PBEsol+DMFT at 600 K with a fixed double counting, paramagnetic predicts that NiPd2 in I4/mmm (double counting: fixed, bands: pbesol, kelvin: 600) has a DMFT-calculated electronic gap of the paramagnet of 0.0 eV, a DMFT mass renormalization of 1.90, a Sommerfeld coefficient γ per formula unit from DMFT of 33.9 mJ/(mol K²), a maximum single-axis long-lived local moment of the paramagnetic phase from DMFT of 0.60 μ_B and a largest equal-time local moment ⟨m_z²⟩^(1/2) from dynamical mean-field theory (DMFT) of 1.08 μ_B.
DFT (PBEsol) predicts that Co5Cu3Be8 in Pm-3m, cubic has a bulk modulus B0 of 194 GPa.
r²SCAN+U gives Fe2AlVO6 in Pna21, orthorhombic a crystallographic density Dx of 4.59 g/cm^3 and an E_hull (compound itself excluded from the hull) of 21 meV atom⁻¹.
DFT (r2SCAN) gives Ta2MoC2 in Fddd, orthorhombic a volume of 12.5 Å3/atom.
DFT (r2SCAN) predicts that Au2Ga3Al(100) surface in Pn-3m, cubic has a surface energy per unit area of 1.00 J/m2.
DFT (r2SCAN) gives Mg3Si4(BF4)6F16 in P-3, trigonal a volume of 13.3 Å3/atom.
DFT (r2SCAN) predicts that Ti2Mn3Co in P63/mmc has a computed energy gap of 0.00 eV.
DFT (r2SCAN) gives Be5SiC2N2 in Pmmn a magnetization M of 0.00 Bohr magnetons per atom.
DFT (r2SCAN) predicts that MoRh8 in P-6m2, hexagonal has an E_hull (compound itself excluded from the hull) of 28 meV atom⁻¹ and a density of states at the Fermi energy of 1.19 per eV per atom.
r²SCAN+U gives Zn5Mn3O8 in Pm, monoclinic a largest local moment of 4.01 μ_B, a net magnetization of 0.00 T and an E(lowest non-FM order) − E(FM) of -76 meV per magnetic atom.
DFT (PBEsol) gives the (110) surface of L21 Fe2CrGa in Fm-3m an electron work function of 4.87 eV.
DFT (r2SCAN) predicts that PaSc2C2 in P-3m1, trigonal has a bulk modulus B0 of 88 GPa.
r²SCAN+rVV10 gives ThTe2 in P4/nmm, tetragonal a volume of 32.3 Å3/atom.
DFT (r2SCAN) predicts that Cs2Ti2NbTe5 in P-6m2, hexagonal has a modulus of rigidity of 25 GPa and a modulus of elasticity in tension of 63 GPa.
hybrid DFT (HSE06) predicts that AgAl2SbSe2 in I-4m2 has a computed energy gap of 1.08 eV.
DFT (r2SCAN) predicts that AlSi6 in Pmm2, orthorhombic has a ΔEf of 0.03 eV atom⁻¹.